Calculations on LuMoO4Cl in #2 with DFT-r2SCAN yield an energy offset between the first and second valence bands of 0.12 eV.